DFT results

Task: estimate the r²SCAN+rVV10 result for Li2HgBi in F-43m, #216.
Answer: formation energy from the elements -0.23 eV per atom

Task: estimate the HSE result for La2Hf2O5S2 in I4/mmm, #139.
Answer: theoretical direct gap E_g^dir 3.28 eV

Task: estimate the r²SCAN+rVV10 result for the (010) surface of AgPbI3 in Cmc21.
Answer: surface energy 0.10 J/m^2

Q: What does strained cells' stresses (r²SCAN) give for Mg5SeS4 in R-3m (temperature: 900, bands: hse06, carriers: electrons, doping: 19)?
A: The P-wave modulus M as provided to AMSET is 150 GPa.

Q: What does r²SCAN with the gap of HSE06, with independent particles give for TbTeBr in Pmmn?
A: The extinction coefficient k of the film at 193 nm is 1.36 and the index of refraction of the film at 193 nm is 2.17.

Task: estimate the linear response in r²SCAN result for Sc2RhAl in Fm-3m, #225 (spin-orbit: if heavy).
Answer: electron-phonon coupling strength from r²SCAN with any correction for spin-orbit interaction 0.36

Task: estimate the HSE result for InAsSe in Pnma, #62.
Answer: cell volume per atom 29.8 Å3/atom

Q: What does Boltzmann equation in r²SCAN+rVV10 give for CuZn2GaTe4 in I-42m?
A: The off-diagonal share of the lattice thermal conductivity at 300 K from r2SCAN Boltzmann transport is 1.06 %, the highest-to-lowest directional ratio of lattice thermal conductivity κ_l at 300 K obtained by solving the BTE with r2SCAN force constants is 1.00, the minimum principal component of κ_ph(300 K) from the BTE at the r²SCAN level is 13.12 W/(m·K), the r2SCAN Boltzmann-equation mean phonon linewidth relative to frequency at 300 K is 1.01 % and the mean phonon thermal conductivity κ_ph at 300 K calculated using r2SCAN with van der Waals corrections is 13.16 W/(m·K).

Task: estimate the r²SCAN+rVV10 result for the (100) surface plane of Sr3AlP3 in Cmce, #64.
Answer: surface energy 0.63 J/m^2

Q: What does r²SCAN+rVV10 give for the (01-1) surface plane of NbSe5 in C2/m, #12?
A: The surface energy is 0.19 J/m^2.

Task: estimate the r²SCAN result for the (10-1) surface plane of HfZr5N6 in C2/m, #12.
Answer: surface energy 1.59 J/m^2

Q: What does HSE give for Cu2GaAlO4 in P-3m1, #164?
A: The theoretical direct gap E_g^dir is 3.92 eV, the mass per unit volume is 5.71 g/cm³ and the E_hull (compound itself excluded from the hull) is 10 meV/atom.